First-principles data

With HSEsol, we obtain for Cd replacing Ga paired with Sn replacing Ga in GaN (gallium nitride) (in its lowest form at each charge) (remark: not checked against measurements) a relaxation volume (charge +1, Fermi level at the valence band top) of 14.7 Å³, a relaxation volume (charge +1, Fermi level at the conduction band bottom) of 20.6 Å³, a slope of the formation energy with tensile biaxial strain in the (001) plane (charge +1, Fermi level at the valence band top) of -381 meV/%, a slope of the formation energy with tensile strain under uniaxial stress along [100] (charge +1, Fermi level at the valence band top, minimum over orientations) of -132 meV/% and a slope of the formation energy with tensile strain under uniaxial stress along [100] (charge +1, Fermi level at the valence band top, maximum over orientations) of -125 meV/%.